Calculated properties

Interstitial Pd diffusion in Si2N2O (disilicon dinitride oxide) (Cmc2_1) (path: the lowest for long-range travel along one line, charge 0) was studied in r²SCAN (remark: not checked against measurements), where its migration barrier equals 0.44 eV, its pressure derivative of the migration barrier, dE_m/dP equals 4.6 Å^3, its strain derivative of the migration barrier for biaxial strain in the (001) plane (tensile positive) equals -102 meV/% and its slope of the hopping barrier versus tensile strain for uniaxial loading along [100] equals -18 meV/%.